Calculated properties

PBEsol predicts that SrPbSe₂ (space group P4/mmm, tetragonal) (remark: doubtful) has a one-third of the trace of the high-frequency dielectric tensor of 12.46 and a zero-frequency electronic refractive index (directional average) of 3.530.
PBEsol predicts that MgZnCdSe₂Te (space group P1, triclinic) (remark: doubtful) has a one-third of the trace of the high-frequency dielectric tensor of 6.937 and a zero-frequency electronic refractive index (directional average) of 2.634.